We ran rev-vdW-DF2//r2SCAN+rVV10 on NH3 adsorbed on fluorinated monoclinic HfO2(-111), with 18.3 F per nm² (coverage 0.76 per nm², intact) (remark: not checked against measurements; the surface is metastable, as it has a lower form; a bond of the surface opens) and found that its adsorption energy E_ads (negative = exothermic) is -1.23 eV.
When C₂H₄ on Mo(110) is calculated with RPBE//rev-vdW-DF2 (remark: the same calculation in rev-vdW-DF2 missed its lab check), the E_ads (negative if bound) is -0.95 eV and the formation energy relative to CH₄(g) and H₂(g) is 1.48 eV.
We ran rev-vdW-DF2 on TaF₅ on Ru(0001) with every fcc hollow filled by H (coverage 0.99 per nm², intact) (remark: not checked against measurements; counts from the monomer, though the vapour can be largely dimers) and found that its adsorption energy E_ads (negative = exothermic) is -0.26 eV.
We ran ωB97M-V//r2SCAN+rVV10 on H2S adsorbed on bare α-Al2O3(0001) (coverage 0.73 per nm², intact) (remark: not checked against measurements; at best metastable, as a reacted form is lower in r2SCAN+rVV10) and found that its adsorption energy E_ads (negative = exothermic) is -0.93 eV.
We ran rev-vdW-DF2//r2SCAN+rVV10 on BuNH2 adsorbed on amorphous SiO2 with 4.1 Si-CH3 per nm² (coverage 0.69 per nm², intact) (remark: not checked against measurements; one small patch, and a learned potential made the glass) and found that its adsorption energy E_ads (negative = exothermic) is -0.58 eV.
When CO adsorbed on Si(100)-(2×1), with one Cl on each dimer atom (coverage 0.85 per nm², intact) is calculated with RPBE-D3//r2SCAN+rVV10 (remark: not checked against measurements), the adsorption energy E_ads (negative = exothermic) is -0.10 eV.
When iPrOH adsorbed on hydroxylated rutile SnO2(110), with 4.7 terminal OH and 4.7 bridging OH per nm² (coverage 0.78 per nm², intact) is calculated with rev-vdW-DF2//r2SCAN+rVV10 (remark: not checked against measurements; depends on the slab's thickness), the adsorption energy E_ads (negative = exothermic) is -0.76 eV.
When CH₃F adsorbate on NH₂/NH-terminated β-Si₃N₄(0001) (6.0 NH₂ nm⁻², 6.0 NH nm⁻²) (coverage 0.67 per nm², intact) is calculated with ωB97M-V//r2SCAN+rVV10 (remark: not checked against measurements), the adsorption energy E_ads (negative = exothermic) is -0.29 eV.
When SiH(NMe2)3 adsorbed on fluorinated wurtzite ZnO(10-10), with 11.9 F per nm² (coverage 0.75 per nm², intact) is calculated with rev-vdW-DF2//r2SCAN+rVV10 (remark: not checked against measurements; the surface is metastable, as it has a lower form; a bond of the surface opens), the adsorption energy E_ads (negative = exothermic) is -1.42 eV.
When adsorbed NH₃ on the distorted bare c-TaN(100) surface (coverage 0.65 per nm², intact) is calculated with vdW-DF2 (remark: the same calculation in r2SCAN+rVV10 missed its lab check; the thin slab distorts; the surface is metastable, as it has a lower form), the adsorption energy E_ads (negative = exothermic) is -1.17 eV.
We ran RPBE//rev-vdW-DF2 on O₃ on MeCp-covered Ir(111) (MeCp coverage 1.2 nm⁻²) (1.61 nm² cell) (remark: the same calculation in rev-vdW-DF2 missed its lab check on clean surfaces; an adsorbed state may be short-lived; it may split as it lands) and found that its E_ads (negative if bound) is -1.91 eV.
When iPr-dad adsorbed on Co/Si-terminated CoSi(100) (iPr-dad: 1,4-diisopropyl-1,4-diazabutadiene) is calculated with RPBE//rev-vdW-DF2 (remark: the same calculation in rev-vdW-DF2 missed its lab check), the E_ads (negative if bound) is -0.53 eV and the formation energy referenced to gas-phase CH₄, NH₃ and H₂ is 9.07 eV.
When AlI3 adsorbed on Al-terminated θ-CuAl2(001) precovered with 3.8 (Cp) per nm² (1.83 nm² cell) is calculated with RPBE//rev-vdW-DF2 (remark: the same calculation in rev-vdW-DF2 missed its lab check on clean surfaces; the surface itself rearranges; the search may have missed a lower arrangement of the layer), the E_ads (negative if bound) is -0.21 eV.
We ran rev-vdW-DF2 on adsorbed HNiPr₂ on bare Cu(111) (coverage 1.14 per nm², intact) (remark: the same calculation in r2SCAN+rVV10 missed its lab check) and found that its adsorption energy E_ads (negative = exothermic) is -0.86 eV.